Calculated properties

formula  symmetry  system  functional  remark  result
α-Al₂O₃  R3̄c  complex formed by Hf on the Al site and Si on the Al site, lowest-energy configuration for each charge state  HSE06  not checked against measurements  change in formation energy at a hydrostatic volume change of -1.5% (charge -2, Fermi level at the valence band top) 639 meV; change in formation energy at a hydrostatic volume change of +1.5% (charge -2, Fermi level at the valence band top) -634 meV; change in formation energy at -2% biaxial strain in the (001) plane (charge -2, Fermi level at the valence band top) 1698 meV; change in formation energy at +2% biaxial strain in the (001) plane (charge -2, Fermi level at the valence band top) -2075 meV; change in formation energy at -1% strain under uniaxial stress along [100] in the most favourable orientation (charge -2, Fermi level at the valence band top) 287 meV; change in formation energy at +1% strain under uniaxial stress along [100] in the most favourable orientation (charge -2, Fermi level at the valence band top) -375 meV
HfSiO₄  I4₁/amd  complex formed by Al on the Si site and B on the Si site, lowest-energy configuration for each charge state  HSE06  not checked against measurements  change in formation energy at a hydrostatic volume change of -1.5% (charge 0) 70 meV; change in formation energy at a hydrostatic volume change of +1.5% (charge 0) -84 meV; change in formation energy at -2% biaxial strain in the (001) plane (charge 0) -33 meV; change in formation energy at +2% biaxial strain in the (001) plane (charge 0) -74 meV; change in formation energy at -1% strain under uniaxial stress along [100] in the most favourable orientation (charge 0) -61 meV; change in formation energy at +1% strain under uniaxial stress along [100] in the most favourable orientation (charge 0) -82 meV
monoclinic HfO₂  P2₁/c  complex formed by In on the Hf site and a Li interstitial, lowest-energy configuration for each charge state  HSE06  the supercell may bias an open shell's anisotropy; not checked against measurements  change in formation energy at a hydrostatic volume change of -1.5% (charge +1, Fermi level at the valence band top) 117 meV; change in formation energy at a hydrostatic volume change of +1.5% (charge +1, Fermi level at the valence band top) -123 meV; change in formation energy at -2% biaxial strain in the (001) plane (charge +1, Fermi level at the valence band top) 145 meV; change in formation energy at +2% biaxial strain in the (001) plane (charge +1, Fermi level at the valence band top) -218 meV; change in formation energy at -1% strain under uniaxial stress along [100] (charge +1, Fermi level at the valence band top) 56 meV; change in formation energy at +1% strain under uniaxial stress along [100] (charge +1, Fermi level at the valence band top) -60 meV
Si-I  -  complex formed by substitutional Pt and a Na interstitial, lowest-energy configuration for each charge state  HSE06  the spin is unsure  change in formation energy at a hydrostatic volume change of -1.5% (charge -1, Fermi level at the valence band top) 112 meV; change in formation energy at a hydrostatic volume change of +1.5% (charge -1, Fermi level at the valence band top) -111 meV; change in formation energy at -2% biaxial strain in the (001) plane in the most favourable orientation (charge -1, Fermi level at the valence band top) -88 meV; change in formation energy at +2% biaxial strain in the (001) plane in the most favourable orientation (charge -1, Fermi level at the valence band top) -671 meV; change in formation energy at -1% strain under uniaxial stress along [110] in the most favourable orientation (charge -1, Fermi level at the valence band top) -83 meV; change in formation energy at +1% strain under uniaxial stress along [110] in the most favourable orientation (charge -1, Fermi level at the valence band top) -166 meV
3C-SiC  -  complex formed by Al on the Si site and Al on the Si site, lowest-energy configuration for each charge state  HSE06  the pair may not be bound; not checked against measurements  change in formation energy at a hydrostatic volume change of -1.5% (charge -2, Fermi level at the valence band top) 173 meV; change in formation energy at a hydrostatic volume change of +1.5% (charge -2, Fermi level at the valence band top) -172 meV; change in formation energy at -2% biaxial strain in the (001) plane in the most favourable orientation (charge -2, Fermi level at the valence band top) 100 meV; change in formation energy at +2% biaxial strain in the (001) plane in the most favourable orientation (charge -2, Fermi level at the valence band top) -632 meV; change in formation energy at -1% strain under uniaxial stress along [110] in the most favourable orientation (charge -2, Fermi level at the valence band top) -69 meV; change in formation energy at +1% strain under uniaxial stress along [110] in the most favourable orientation (charge -2, Fermi level at the valence band top) -165 meV
wurtzite GaN  P63mc  Mn on Ga's site next to interstitial Be, in its lowest form at each charge  HSE06  not checked against measurements  change in formation energy at a hydrostatic volume change of -1.5% (charge +2, Fermi level at the valence band top) 157 meV; change in formation energy at a hydrostatic volume change of +1.5% (charge +2, Fermi level at the valence band top) -154 meV; change in formation energy at -2% biaxial strain in the (001) plane (charge +2, Fermi level at the valence band top) 453 meV; change in formation energy at +2% biaxial strain in the (001) plane (charge +2, Fermi level at the valence band top) -191 meV; change in formation energy at -1% strain under uniaxial stress along [100] in the most favourable orientation (charge +2, Fermi level at the valence band top) 150 meV; change in formation energy at +1% strain under uniaxial stress along [100] in the most favourable orientation (charge +2, Fermi level at the valence band top) -8 meV
wurtzite AlN  P6₃mc  complex formed by Hf on the Al site and Li on the Al site, lowest-energy configuration for each charge state  HSE06  not checked against measurements  change in formation energy at a hydrostatic volume change of -1.5% (charge +1, Fermi level at the valence band top) 219 meV; change in formation energy at a hydrostatic volume change of +1.5% (charge +1, Fermi level at the valence band top) -222 meV; change in formation energy at -2% biaxial strain in the (001) plane (charge +1, Fermi level at the valence band top) 400 meV; change in formation energy at +2% biaxial strain in the (001) plane (charge +1, Fermi level at the valence band top) -507 meV; change in formation energy at -1% strain under uniaxial stress along [100] in the most favourable orientation (charge +1, Fermi level at the valence band top) 67 meV; change in formation energy at +1% strain under uniaxial stress along [100] in the most favourable orientation (charge +1, Fermi level at the valence band top) -88 meV
β-Ga₂O₃  C2/m  complex formed by Fe on the Ga site and a Li interstitial, lowest-energy configuration for each charge state  HSE06  the supercell may bias an open shell's anisotropy; not checked against measurements  change in formation energy at a hydrostatic volume change of -1.5% (charge 0) 166 meV; change in formation energy at a hydrostatic volume change of +1.5% (charge 0) -158 meV; change in formation energy at -2% biaxial strain in the (001) plane (charge 0) 446 meV; change in formation energy at +2% biaxial strain in the (001) plane (charge 0) -402 meV; change in formation energy at -1% strain under uniaxial stress along [100] (charge 0) 104 meV; change in formation energy at +1% strain under uniaxial stress along [100] (charge 0) -103 meV